Simulation summary

Task: estimate the HSE06 result for the point defect B$_{\mathrm{C}}$ (site 4 of 4) in monoclinic Hf$_5$Ta$_2$C$_7$ [C2/m] (1/21 substitution).
Answer: substitution energy 1.2 eV

Task: estimate the rVV10 result for the point defect Sb$_{\mathrm{Si}}$ in tetragonal Co$_2$HfSi$_2$ [I4/mmm] (1/10 substitution).
Answer: density of states within about 0.4 eV of the Fermi energy 0.599 states/eV per atom

Q: What does r2SCAN+rVV10 give for the point defect V$_{\mathrm{F}}^{0}$ (next to 1 Cd) in orthorhombic CsK$_2$CdF$_5$ [Immm] (periodic cell with 36 atoms)?
A: The total spin magnetic moment of the cell is 1 Bohr magnetons and the highest spin moment of any atom is 0.119 Bohr magnetons.

Q: What does mBEEF give for Sb substituting for Ag (site 1 of 2) in 4H-Ag [P63/mmc] (1 in 36)?
A: The density of states within about 0.4 eV of the Fermi energy is 0.277 states/eV per atom.

Q: What does r2SCAN give for the (10$\bar{1}$0) surface plane of Ti$_2$GaC MAX phase (5.3 Å thick layer)?
A: The surface energy σ is 2.6 J/m².

Task: estimate the PBEsol result for Cs3F2Cl [P-3m1].
Answer: heat of formation -2.4 eV per atom

Q: What does M06 give for the point defect Sb$_{\mathrm{P}}$ (site 1 of 2) in rhombohedral Ga$_7$P$_6$As [R3] (1/12 substitution)?
A: The calculated largest E$_g$ near the Fermi energy is 2.426 eV and the calculated energy separation between the highest filled and lowest empty states is 2.426 eV.

Q: What does HSE06 give for the (101) surface of Hf5MnRh4 [P4/mmm] (9.4 Å film) (remark: doubtful: it includes the strain energy of another functional's geometry)?
A: The surface energy σ is 2.5 J/m².

Task: estimate the HSE06 result for the point defect V$_{\mathrm{Ge}}^{0}$ (site 5 of 7) in monoclinic Ge$_7$S$_3$Se$_4$ [Cm] (42-atom host supercell, chemical potentials taken from the elemental phases) (remark: doubtful: it includes the strain energy of another functional's geometry).
Answer: formation energy E$_f$ -0.2 eV

Q: What does PET-MAD-S 1.6 (machine-learned potential) give for rhombohedral PtAgBi$_6$ [R$\bar{3}$] (remark: doubtful: it relaxed to a cell whose proportions differ from the given one's by over 8%; without LO-TO splitting)?
A: The highest optical phonon frequency at Γ is 127 cm^-1.

Q: What does PBEsol give for the point defect Zr$_{\mathrm{La}}$ in tetragonal CaLaCo$_4$Ge$_4$ [P4/mmm] (1/4 substitution)?
A: The substitution energy is 0.7 eV.

Q: What does TM give for Cl substituting for C (site 1 of 2) in 4H-SiC [P63mc] (1 in 16)?
A: The substitution energy is 4.3 eV.

Q: What does HSE06 give for the (110) surface plane of tetragonal SrCa$_3$Zn$_2$ [P4mm] (10.5 Å thick layer)?
A: The calculated electronic band gap is 0.0 eV.

Task: estimate the PBEsol+DMFT result for the (101) surface of BaRuP [P4/nmm] (7.4 Å film).
Answer: max. long-lived d moment (PM state) 0.107 Bohr magnetons, maximum equal-time d-shell moment 1.431 Bohr magnetons and QP mass enhancement 1.075

Q: What does mBEEF give for the (11$\bar{2}$0) surface plane of rhombohedral Ge$_5$Si$_4$C [R3m] (5.7 Å thick layer)?
A: The density of states within about 0.2 eV of the Fermi energy is 0.224 states/eV per atom.

Task: estimate the HSE06 result for the point defect Co$_{\mathrm{Pt}}^{0}$ in rhombohedral FeCo$_3$PtNi$_3$ [R$\bar{3}$m] (periodic cell with 32 atoms).
Answer: density of states within about 0.4 eV of the Fermi energy 0.260 states/eV per atom, spin polarization around the Fermi energy -29.07 %, total spin magnetic moment of the cell 50.89 Bohr magnetons and highest spin moment of any atom 3.391 Bohr magnetons